First-principles data

At the r²SCAN level, tetragonal Na₂InH₅ (space group #123) shows a hole eff. mass (directional harmonic avg.) of 0.740 m_e.

At the rev-vdW-DF2 level, Mo3WO12 (space group Cm) (remark: doubtful) shows a hole eff. mass (directional harmonic avg.) of 1.750 m_e.